Compound	System	Functional	Remark	Result
Si(001) 2×1 surface, H-terminated away from the reaction site, with one As atom immediately beneath the site	reaction Si2H6(g) → SiH3* + SiH3* (dissociative adsorption) at the two atoms of one dimer (bare Si and bare Si), 2.36 nm² cell	transition-state theory on HSE06-D3(BJ)//r²SCAN+rVV10	r2SCAN+rVV10 missed its lab check on barriers; a lower path may exist	log10 k_ads→TS (k in s⁻¹) at 800 °C 6.0; log10 k_ads→TS (k in s⁻¹) at 1000 °C 7.1
InGaZnO4 in a low-density amorphous state at 5.24 g/cm³	O atom (bonded to 1 In and 2 Ga; 3.71 Å from the defect) at interstitial H (charge -1; as a hydroxyl; nearest metals Zn at 2.5 Å, Ga at 2.5 Å, In at 2.6 Å, In at 2.7 Å and Zn at 3.0 Å)	r2SCAN meta-GGA	such values missed their lab check; a learned potential made the glass; metals trap two of the electrons, and in HSE06 such forms are almost never as stable as charge +1; includes a lasting rearrangement of the glass	¹⁷O C_Q 5.55 MHz; quadrupole asymmetry parameter η 0.28
amorphous indium gallium zinc oxide with an atomic ratio of In:Ga:Zn = 1:4:1	Ga atom (neighbours O at 1.84, 1.87 and 1.87 Å; nearest metal In at 3.03 Å; 1.81 Å from the defect) with the most spin in its sphere at an O vacancy (charge +1; the missing O was bonded to 2 Ga and 1 Zn; nearest metals Ga at 1.8 Å, Ga at 1.9 Å, Zn at 2.2 Å, Zn at 3.6 Å and Zn at 3.7 Å)	LAK on r²SCAN geometries	not checked against measurements; a learned potential made the glass; the isotropic part lacks core polarization; this form is never the stable one in HSE06	A_iso(⁶⁹Ga) 1350 MHz; ⁶⁹Ga hyperfine tensor eigenvalue closest to zero 1290 MHz; ⁶⁹Ga HFC tensor principal value of intermediate magnitude 1294 MHz; largest-magnitude principal value of the ⁶⁹Ga hyperfine tensor 1466 MHz
Ru(0001)-(2×2) with 0.25 ML of O in hcp sites	surface Ru atom (bonded to 9 Ru, and to I of the adsorbate; 1.2 Å below the adsorbate-free surface's top heavy atom) beside intact adsorbed SiH2I2, coverage 0.99 per nm²	r²SCAN ΔSCF on r²SCAN+rVV10 geometries	its lab check passed, but had no case like this; at best metastable, as a reacted form is lower	Fermi-referenced Ru 3d5/2 XPS binding energy calibrated to a single measured peak 279.59 eV; XPS chemical shift of Ru 3d5/2 from the substrate component -0.40 eV; initial-state contribution to the Ru 3d5/2 core-level shift relative to the substrate peak -0.39 eV; ΔBE_final(Ru 3d5/2) vs. substrate peak -0.01 eV